First-principles data

When orthorhombic NO<sub>3</sub>SnTa in Amm2 is calculated with r2SCAN, the mass density is 8.37 g/cm³, the energy relative to competing phases is 87 meV/atom and the cohesive energy per atom is 6.06 eV/atom.
When icosahedral boron arsenide (AsB<sub>6</sub>) is calculated with a fit to the RPA's screening (on r²SCAN's bands), the range-separation parameter μ is 1.43 Å⁻¹.
When rhombohedral Ca<sub>4</sub>O<sub>3</sub> in R-3m is calculated with r2SCAN (remark: only rough, in a semimetal), the E<sub>p</sub>,mid/E<sub>p</sub>,max of the three principal plasma energies is 1.
We ran HSE06 on tetragonal Al<sub>2</sub>F<sub>2</sub>O<sub>4</sub>Si in P4<sub>2</sub>/mnm and found that its calculated bandgap is 7.69 eV.